Within PET-OMAD-S+D3(BJ) (machine-learned potential), InAl4P4As [R3m] is found to have a Voigt–Reuss–Hill shear modulus of 37.10 GPa, a Young's modulus (Voigt–Reuss–Hill average) of 96.42 GPa, a C11 of 137.6 GPa, a C12 of 55.65 GPa, a C13 of 46.56 GPa and a C33 of 148.9 GPa. rhombohedral ZnCd4SSe4 [#160] was studied in PBEsol, where its Voigt–Reuss–Hill shear modulus equals 17.41 GPa, its Young's modulus (Voigt–Reuss–Hill average) equals 47.28 GPa, its C11 equals 82.18 GPa, its C12 equals 42.39 GPa and its C13 equals 39.24 GPa. rhombohedral W6Ta [#148] was studied in PET-OMat-S (machine-learned potential), where its Voigt–Reuss–Hill shear modulus equals 121.1 GPa, its Young's modulus (Voigt–Reuss–Hill average) equals 317.4 GPa, its C11 equals 437.8 GPa, its C12 equals 196.3 GPa, its C13 equals 205.3 GPa and its C33 equals 422.5 GPa. Within SevenNet-l3i5 (machine-learned potential), hexagonal Al5NiSc3 [#189] is found to have a Voigt–Reuss–Hill shear modulus of 35.91 GPa, a Young's modulus (Voigt–Reuss–Hill average) of 94.71 GPa, a C11 of 131.4 GPa, a C12 of 66.39 GPa, a C13 of 71.68 GPa and a C33 of 105.1 GPa. tetragonal Cu4Pt5Mo [#123] was studied in EAM (force field), where its Voigt–Reuss–Hill shear modulus equals 49.55 GPa, its Young's modulus (Voigt–Reuss–Hill average) equals 137.0 GPa, its C11 equals 293.1 GPa, its C12 equals 126.8 GPa, its C13 equals 176.9 GPa and its C33 equals 210.7 GPa. Within PBEsol, Cs5HF4 [I4/m] is found to have a Voigt–Reuss–Hill shear modulus of 10.03 GPa, a Young's modulus (Voigt–Reuss–Hill average) of 26.00 GPa, a C11 of 39.59 GPa, a C12 of 13.89 GPa and a C13 of 10.44 GPa. orthorhombic Pd2Ba4TeS [#74] was studied in PET-OMAD-S+D3(BJ) (machine-learned potential), where its Voigt–Reuss–Hill shear modulus equals 19.31 GPa, its Young's modulus (Voigt–Reuss–Hill average) equals 50.58 GPa, its frequency of the highest optical mode at Γ in the computed cell equals 161.6 cm-1, its energy relative to the composition-weighted average of Ba2PdS and Ba2PdTe in their Imma forms equals 46.59 meV per atom, its Poisson's ratio νH in the Hill approximation equals 0.309 and its aggregate compressional wave velocity VP equals 3.517 km/s. rhombohedral GaCu2PtSc4 [#166] was studied in PET-OMAD-S (machine-learned potential), where its Voigt–Reuss–Hill shear modulus equals 45.27 GPa, its Young's modulus (Voigt–Reuss–Hill average) equals 118.2 GPa, its C11 equals 172.1 GPa, its C12 equals 73.37 GPa, its C13 equals 57.37 GPa and its C33 equals 189.1 GPa. AuIn4Sb [R-3m] was studied in PET-MAD-S 1.6 (machine-learned potential), where its Voigt–Reuss–Hill shear modulus equals 9.56 GPa, its Young's modulus (Voigt–Reuss–Hill average) equals 26.94 GPa, its C11 equals 61.90 GPa, its C12 equals 37.86 GPa, its C13 equals 41.82 GPa and its C33 equals 81.70 GPa. Within SevenNet-0 (machine-learned potential), tetragonal Mg4Ca4SiGe3 [#107] is found to have a Voigt–Reuss–Hill shear modulus of 16.97 GPa, a Young's modulus (Voigt–Reuss–Hill average) of 45.53 GPa, a frequency of the highest optical mode at Γ in the computed cell of 256.0 cm-1, an energy relative to the composition-weighted average of CaMgGe and CaMgSi in their P4/nmm forms of 0.070 meV per atom, a Poisson's ratio νH in the Hill approximation of 0.342 and an aggregate compressional wave velocity VP of 4.903 km/s. Within PET-OMat-S (machine-learned potential), monoclinic Sn2Ge5C [#6] is found to have a Voigt–Reuss–Hill shear modulus of 31.90 GPa, a Young's modulus (Voigt–Reuss–Hill average) of 81.05 GPa, a Poisson's ratio νH in the Hill approximation of 0.270, a calculated Vickers hardness (empirical relation) of 4.817 GPa, an aggregate compressional wave velocity VP of 4.319 km/s and a vt (polycrystal) of 2.423 km/s. Within PET-MAD-S 1.6 (machine-learned potential), monoclinic W5NbCN5 [#6] is found to have a Voigt–Reuss–Hill shear modulus of 133.3 GPa, a Young's modulus (Voigt–Reuss–Hill average) of 349.6 GPa, a Poisson's ratio νH in the Hill approximation of 0.311, an aggregate compressional wave velocity VP of 5.764 km/s, a vt (polycrystal) of 3.017 km/s and a Debye temperature from elastic constants of 461.2 K.